{"formula": "Mg4TaNbN6 (magnesium tantalum niobium nitride)", "sg": "C2", "xc": "r²SCAN+D3(BJ)-ATM", "remark": "doubtful: the cell and its end members may not have kept one structure", "ΔE_mix vs. C2/m Mg2TaN3 and C2/m Mg2NbN3 [meV atom⁻¹]": 0.393}